First-principles data

| compound | space group | functional | result |
|---|---|---|---|
| Ba2ErCu4O8 | Cmmm | r2SCAN meta-GGA | enthalpy of formation -1.91 eV atom⁻¹ |
| triclinic Cu₇V₆O₁₉ | No. 2 | r2SCAN+U | volume per atom 10.5 Å^3/atom |
| cubic TaVWMo | No. 216 | r2SCAN meta-GGA | volume per atom 15.6 Å^3/atom |
| tetragonal Sr₂NiPt₃Ge₄ | No. 115 | r2SCAN meta-GGA | interband imaginary permittivity ε″ at 3 eV 6.5; interband imaginary permittivity ε″ at 5 eV 5.9 |
| Rb3Y2ScTe6 | C2/m | r2SCAN shifted to the HSE06 gap + SOC | computed excess of the optical onset over the energy gap 0.80 eV; direct optical absorption onset E_onset at 10 μm⁻¹ 2.71 eV; α at 589 nm (direct transitions only) 0.00 per μm; limiting efficiency of a 0.5-micrometre-thick solar cell based on the direct absorption spectrum 9.2 % |
| tetragonal NbPt₉Al₂ | No. 123 | r2SCAN meta-GGA | volume per atom 15.1 Å^3/atom |
| orthorhombic AgAu₅Al₂ | No. 71 | r2SCAN meta-GGA | Ag 4d electron count per atom (filled states) 9.8; E_F-referenced center of mass of the occupied Ag 4d partial DOS -4.65 eV; Au 5d electron count per atom (filled states) 9.7; E_F-referenced center of mass of the occupied Au 5d partial DOS -5.10 eV; Al 3p electron count per atom (filled states) 2.4; E_F-referenced center of mass of the occupied Al 3p partial DOS -4.43 eV |
| triclinic C₁₆H₁₄N₂O₄Zn | No. 2 | r2SCAN+rVV10 | V_zz(Zn) 1.89 ×10²¹ V/m²; EFG asymmetry (Zn) 0.32; absolute value of the nuclear quadrupole coupling constant of zinc 5.57 MHz; highest nuclear quadrupole resonance frequency of zinc 1.64 MHz |